Computed values

| formula | space group | system | theory | remark | result |
|---|---|---|---|---|---|
| O6PbTa2 | P4/mmm, no. 123 | - | MACE-MPA-0 (machine-learned potential) | - | lowest zone-center optical phonon frequency (negative if imaginary) -60.51 cm^-1 |
| Br6GeK2 | I4/m, no. 87 | on the lattice of K2GeCl6 | r2SCAN | - | shear modulus (VRH average) 5.96 GPa; modulus of elasticity (Hill average) 17.08 GPa; second-order elastic constant C11 64.39 GPa; second-order elastic constant C12 18.51 GPa; second-order elastic constant C13 44.15 GPa |
| HfS8SnTiZr | P2/m, no. 10 | - | rev-vdW-DF2 | - | heat of formation -1.31 eV per atom |
| AuGaSr | Pnma, no. 62 | - | SevenNet-l3i5 (machine-learned potential) | - | K0 47 GPa |
| kesterite-type Cu2HgSe4Sn | - | - | PET-MAD-S 1.6 (machine-learned potential) | - | K0 57 GPa |
| AsMn2Rh3 | P-3m1, no. 164 | - | TM | - | volume 13.8 A^3/atom |
| Ni2O4Si spinel | - | - | PBEsol | - | electron band mass 0.96 m0 |
| AsSSc3Se | Imm2, no. 44 | -1% biaxial strain in the (001) plane | HSE12s | - | theoretical Eg 0.00 eV |
| C6Mo2Si3Ta | P3m1, no. 156 | - | r2SCAN | - | electronic DOS in a window of about ±0.4 eV centered on the Fermi energy 0.301 states/eV per atom |
| ordered In0.5Al0.5As0.75Sb0.25 | Fmm2, no. 42 | - | AM05 | - | volume 27.4 A^3/atom |
| C6H8P2O4S | P21/m, no. 11 | - | r2SCAN+D3(BJ) | - | volume 12.8 A^3/atom |
| Cu2MoCl6 | R-3 | +1.5% biaxial strain in the (0001) plane | rev-vdW-DF2 | - | theoretical Eg 0.00 eV |
| AuCo7 | Fm-3m, no. 225 | - | BEEF-vdW | - | electronic DOS in a window of about ±0.2 eV centered on the Fermi energy 1.293 states/eV per atom; spin polarization ratio near the Fermi energy -80.85 %; largest on-site spin moment 1.752 μB |
| ordered TaSnS3.5Se0.5 | P3m1, no. 156 | - | HSE06 | - | theoretical Eg 0.00 eV |
| r-BN | - | at 6 GPa | r2SCAN | doubtful | hole effective mass mh* harmonically averaged over directions 0.897 m0 |
| Br6K2Pt | P4/mnc, no. 128 | - | rSCAN | doubtful | electron band mass 0.68 m0 |
| CuGe2SeTe2 | Imm2 | - | PBEsol | doubtful: it relaxed to a cell whose proportions differ from the given one's by over 8% | heat of formation -0.07 eV per atom |
| rutile-type O2W | - | at 1.5 GPa | LDA | - | electronic DOS in a window of about ±0.2 eV centered on the Fermi energy 0.274 states/eV per atom |
| Fe2PtNiSi4 | Amm2 | - | PET-OMat-S (machine-learned potential) | - | shear modulus (VRH average) 69.60 GPa; modulus of elasticity (Hill average) 184.8 GPa; Poisson's ratio from the Hill-averaged bulk and shear moduli 0.327; longitudinal sound speed in the polycrystalline material 5.815 km/s; transverse wave speed cT in a polycrystalline solid 2.947 km/s; elastic-constant Debye temperature TD 425.2 K |
| Bi2Eu2OYb2 | I4/mmm, no. 139 | +4.5% biaxial strain in the (001) plane | rMS-RPBEl | doubtful: the average over energy may be far from the value at the Fermi level itself, and can even change the other way | electronic DOS in a window of about ±0.2 eV centered on the Fermi energy 1.020 states/eV per atom |
| CsKPdSi2 | P-6m2 | - | HSE06 | - | electron band mass 0.36 m0 |
| ordered Mg0.5Cd0.25Zn0.25O | Pm, no. 6 | - | PBEsol | - | lattice parameter a 5.320 angstrom; b-axis length 3.329 angstrom; lattice constant c 5.816 angstrom; ρ_calc 4.682 g/cc; mean distance to the closest neighbouring atom 1.990 angstrom; conventional unit-cell parameter β 90.42 degrees |
| MnNi4Pd3 | I4/mmm, no. 139 | - | PBEsol | - | shear modulus (VRH average) 87.75 GPa; modulus of elasticity (Hill average) 229.3 GPa; second-order elastic constant C11 272.6 GPa; second-order elastic constant C12 158.4 GPa; second-order elastic constant C13 163.8 GPa; second-order elastic constant C33 264.0 GPa |
| SnSi7C8 | R3m | +2% biaxial strain in the (0001) plane, other dimensions held | LDA | - | theoretical direct gap Eg,dir 2.513 eV |